DFT results

PBEsol on rescaled r2SCAN geometries run on single N atom inserted into amorphous WSi₂, in equilibrium with ideal N₂(g), most favorable site 50% filled, mean across cells (remark: not checked against measurements; a learned potential made the glass) finished: log₁₀[p_gas(25 °C)/bar] = -20.5, log₁₀[p_gas(100 °C)/bar] = -14.5, log₁₀[p_gas(400 °C)/bar] = -3.9